Calculated properties

crystal & symmetry & case & method & remark & result \\
\hline
rhombohedral Hf4TeS3H4Br4 & R3m & - & optPBE-vdW & - & direction-averaged hole mass mh (harmonic mean) 0.801 mₑ; energy relative to the composition-weighted average of HfSHBr and HfTeHBr in their R3m forms 3.571 meV atom⁻¹ \\
InGa3Al4N6P2 & Cm & - & DFT-PBEsol & doubtful: the gap is so narrow that the bands may be inverted & direction-averaged hole mass mh (harmonic mean) 0.896 mₑ \\
SrCa2O3 & P-3m1 & - & DFT-PBEsol & - & direction-averaged hole mass mh (harmonic mean) 0.812 mₑ; GH 70.76 GPa; Young's modulus (Voigt–Reuss–Hill average) 173.8 GPa; C11 196.5 GPa; C12 59.92 GPa \\
monoclinic VMg2I6 & C2/m & 2D sheet, thickness of 2 layers & EV93 & doubtful & direction-averaged hole mass mh (harmonic mean) 3.464 mₑ \\
NaNbRhIn & F-43m & - & hybrid DFT (HSE06) & doubtful & direction-averaged hole mass mh (harmonic mean) 0.391 mₑ \\
cubic B4AsP3 & P-43m & - & DFT-PBEsol & - & direction-averaged hole mass mh (harmonic mean) 0.275 mₑ; GH 153.1 GPa; Young's modulus (Voigt–Reuss–Hill average) 349.8 GPa; highest Gamma-point phonon wavenumber of the calculated cell 784.8 cm-1; median optical transition energy 5.797 eV; energy relative to the composition-weighted average of BP and BAs in their F-43m forms 11.21 meV atom⁻¹ \\
monoclinic SbSeCl & C2/m & 2D sheet, number of layers: 1 & rVV10 & - & direction-averaged hole mass mh (harmonic mean) 0.860 mₑ \\
trigonal ordered AlAs0.5Sb0.5 & P3m1 & - & r²SCAN+D3(BJ)+SOC & - & direction-averaged hole mass mh (harmonic mean) 0.249 mₑ \\
monoclinic NbTaScYO8 & P2 & - & SCAN & - & direction-averaged hole mass mh (harmonic mean) 1.964 mₑ \\
monoclinic ordered Cs0.5K0.5ScTe2 & C2/m & - & DFT (r2SCAN) & - & direction-averaged hole mass mh (harmonic mean) 0.374 mₑ; energy relative to the composition-weighted average of CsScTe2 and KScTe2 in their P63/mmc forms 12.07 meV atom⁻¹ \\
tetragonal ZnSr2O2I2 & I4/mmm & - & r²SCAN+D3(BJ) & - & direction-averaged hole mass mh (harmonic mean) 0.740 mₑ \\
tetragonal GaAg2BS4 & I-4 & - & DFT (r2SCAN) & - & direction-averaged hole mass mh (harmonic mean) 0.847 mₑ \\